First-principles data

compound & space group & case & theory & remark & result & expt. \\
\hline
La2ZnO4 & Pnma & interstitial Fe & DFT-r2SCAN & with one Zn atom pushed out of its site, with the framework broken & binding energy of one added Fe atom -1.94 eV & - \\
Mn2Ge3O8 & P4_332, No. 212 & - & r²SCAN+U & - & largest atomic moment 4.06 μB; magnetisation 0.00 T; lead of parallel spins over the best other order -27 meV per magnetic atom & - \\
AgZnGaS3(010) surface & Cm, No. 8 & - & DFT-r2SCAN & - & ionization potential 6.11 eV & - \\
Mn3Ga4 & C2/m & (001) surface & DFT-r2SCAN & - & surface energy 1.17 J/m2 & - \\
Ir2BeSi & Fm-3m, No. 225 & - & RPA on RPBE's orbitals, for r²SCAN's lowest face & - & surface energy by the RPA 1.91 J/m² & - \\
Sr3CuAu2 & Pnma, No. 62 & - & r²SCAN+rVV10 & - & magnetic moment 0.00 μB/atom & - \\
Li2MgSi & P-43m, No. 215 & - & DFT-r2SCAN & - & density 1.73 g/cm³; energy above competing phases 6 meV/atom; cohesive energy 2.66 eV/atom & - \\
Cd5Se4S & I-4, No. 82 & - & DFT-r2SCAN & - & formation energy -0.77 eV/atom & - \\
BiMgSe2I & C2/m & - & DFT-r2SCAN & - & bulk modulus 32 GPa & - \\
CaNi2SiP(113) surface & P4/nmm, No. 129 & ISPIN = 1 & DFT-r2SCAN & - & surface energy 1.41 J/m2 & - \\
CaY2Te4 & P2/m & - & the study of doping limits (r²SCAN+rVV10, against HSE06's band edges) & - & n-type doping limit below the conduction-band bottom -0.46 eV; p-type doping limit above the valence-band top 0.38 eV; higher doping limit 0.38 eV & - \\
ZnSnSb2 & I-42d, No. 122 & - & r²SCAN+rVV10 & without spin-orbit coupling & computed band gap 0.25 eV & band gap = 0.4 eV (chalcopyrite) \\
Pd5AlP & P4/mmm, No. 123 & - & DFT-r2SCAN & - & shear modulus 71 GPa; Young's modulus 189 GPa & - \\
Pb2Tb2O7 & Fd-3m, No. 227 & - & DFT-r2SCAN & - & bulk modulus 161 GPa & - \\
BaCdBi2 & I4/mmm, No. 139 & - & DFT-r2SCAN & - & bulk modulus 34 GPa & - \\
IrSb2 & P2_1/c, No. 14 & - & DFT-HSE06 & - & computed least direct gap 1.07 eV & - \\